Computed values

Task: estimate the HSE06 hybrid DFT result for Bi3Ba5O (space group I4/mcm) (remark: the magnetic order is undecided).
Answer: net magnetization 0.0 μB per atom

Q: What does r2SCAN+rVV10 give for Ga4HgAs4S (space group I-4)?
A: The net magnetization is 0.0 μB per atom.

Q: What does r2SCAN meta-GGA give for V2TbK2RbO8 (space group P-3m1) (remark: 4f moments left out)?
A: The net magnetization is 0.0 μB per atom.

Q: What does DFT-LDA give for Sc6ZnTe2 (space group P-62m)?
A: The net magnetization is 0.0 μB per atom.